With HSE06, we obtain for I substituting for S (site 2 of 3) in K3HWOS4 (Pmn21) (1 in 16) a lattice parameter a of 9.739 Å, a b lattice parameter of 6.570 Å, a lattice parameter c of 8.314 Å, a mean dopant–nearest-neighbour distance of 2.787 Å and a lattice volume change on a per-atom basis of 2.831 %.
With PBEsol, we obtain for a substitutional cerium impurity at the strontium site in strontium peroxide (Cmcm) (1 in 12) a lattice parameter a of 5.303 Å, a b lattice parameter of 7.995 Å, a lattice parameter c of 4.803 Å, an average distance from the impurity site to the 8 nearest atoms of 2.357 Å and a lattice volume change on a per-atom basis of -0.301 %.
Calculations on a substitutional oxygen impurity at the nitrogen site (site 3 of 8) in Al$_3$B$_4$GaN$_8$ (Cm) (1 in 16) with r²SCAN (remark: doubtful: the cells may differ in a second way, such as a distortion that only some of them made, so their differences needn't come from the stated change) yield a lattice parameter a of 19.13 Å, a b lattice parameter of 2.797 Å, a lattice parameter c of 5.231 Å, an average distance from the impurity site to the 2 nearest atoms of 1.614 Å and a lattice volume change on a per-atom basis of 1.785 %.
With r²SCAN, we obtain for Pd$_2$SnSr$_5$ (Fmmm) a lattice parameter a of 11.78 Å, a b lattice parameter of 11.79 Å and a lattice parameter c of 15.41 Å.